Computed values

Au3Ag (space group I4/mmm); SevenNet-0 (machine-learned potential); G_VRH: 9.75 GPa; Hill-averaged Young's modulus: 28.50 GPa; c11: 134.8 GPa; c12: 117.3 GPa; c13: 115.2 GPa; c33: 132.3 GPa
Pd2Al (space group C2/m); PET-OMat-S (machine-learned potential); G_VRH: 44.08 GPa; Hill-averaged Young's modulus: 120.7 GPa; ν (Hill average): 0.369; polycrystalline P-wave velocity: 4.871 km/s; transverse acoustic velocity v_T in polycrystalline form: 2.217 km/s; elastic Debye temperature θ_D: 303.1 K
Fe3PdTe8 (space group C2/m); MACE-MPA-0 (machine-learned potential); G_VRH: 13.54 GPa; Hill-averaged Young's modulus: 35.94 GPa; ν (Hill average): 0.327; polycrystalline P-wave velocity: 2.705 km/s; transverse acoustic velocity v_T in polycrystalline form: 1.371 km/s; elastic Debye temperature θ_D: 156.7 K
ZnCdH4F8 (space group F222); SevenNet-0+D3(BJ) (machine-learned potential); G_VRH: 21.02 GPa; Hill-averaged Young's modulus: 57.46 GPa; ν (Hill average): 0.367; polycrystalline P-wave velocity: 4.910 km/s; transverse acoustic velocity v_T in polycrystalline form: 2.253 km/s; elastic Debye temperature θ_D: 356.1 K